Simulation summary

With HSE06-D3(BJ)//r2SCAN+rVV10 with a CCSD(T) cluster correction, we obtain for the reaction O-Si(SiCl3)Cl2* + OH → O-Si(SiCl3)Cl(OH)* + Cl (ligand's substitution by a radical; following O-H* + Si2Cl6 → O-Si(SiCl3)Cl2* + HCl; the grafted Si is bonded to one O of the surface; SiCl3 = trichlorosilyl) on α-cristobalite SiO2(101) with a single-silanol density of 4.9 nm⁻² (1.63 nm² cell) (remark: not checked against measurements; a barrierless path may exist) an activation energy from the adsorbed state of 0.11 eV, an E_TS relative to the separated reactants of 0.09 eV, a reverse activation energy relative to the adsorbed products of 1.03 eV and an overall ΔE‡ including the desorption step (greatest rise from any state to any that follows it) of 0.11 eV. With HSE06 ΔSCF on r2SCAN+rVV10 geometries, we obtain for an N atom (bonded to 2 C and Ta, and to Hf of the surface) of intact adsorbed Ta(NMe2)5 on a-HfO2 with OH coverage of 6.7 nm⁻² (coverage 0.84 per nm²) (remark: its lab check passed, but had no case like this; one small patch, and a learned potential made the glass; a bond of the surface opens) a N 1s core-level binding energy (CLBE, from the surface's pre-adsorption vacuum level, aligned to one measured peak) of 402.72 eV.